Calculated properties

With MACE-MPA-0 (machine-learned potential), we obtain for trigonal HfV5C3N3 in P3m1, trigonal an elastic stiffness c44 of 105.3 GPa, a ν (Hill average) of 0.308, a longitudinal wave speed cL in a polycrystal of 7.541 km/s, a polycrystalline shear wave velocity of 3.973 km/s and a Debye temperature derived from elastic moduli of 627.4 K.
With r²SCAN, we obtain for orthorhombic Ba2SnGe in Amm2, orthorhombic (remark: doubtful) an EPC constant λ of 0.160 and a 300 K electron mean free path of 11.86 nm.
With PET-OMAD-S (machine-learned potential), we obtain for rhombohedral YZrAs2 in R-3m, rhombohedral a modulus of rigidity (Hill average) of 55.86 GPa, an E_Hill of 142.9 GPa, an elastic stiffness c11 of 172.8 GPa, an elastic stiffness c12 of 61.06 GPa, an elastic stiffness c13 of 85.54 GPa and an elastic stiffness c33 of 162.0 GPa.
Calculations on double perovskite Sr2AlTaO6 in Fm-3m with r²SCAN yield a volume per atom of 11.8 Å3/atom.
With PBEsol+D4, we obtain for orthorhombic bromine(I) chloride in Cmcm, orthorhombic ((100) in-plane biaxial strain of +1%, no out-of-plane cell relaxation) (remark: doubtful: it relaxed to a cell whose proportions differ from the given one's by over 8%; without LO-TO splitting) a highest phonon wavenumber at q = 0 (without LO–TO splitting) of 283 cm^-1.
With LDA, we obtain for tetragonal Ba2SrRuSe6 in I4/m, tetragonal a total magnetic moment per atom of 0.08 μ_B/atom.
Calculations on rhombohedral Ag2PbSnCl6 in R3, rhombohedral with TM (remark: doubtful: it relaxed to a cell whose proportions differ from the given one's by over 8%) yield an enthalpy of formation of -0.87 eV per atom.
With HSE06, we obtain for monoclinic MoTiSiGe3 in C2, monoclinic a volume per atom of 14.9 Å3/atom.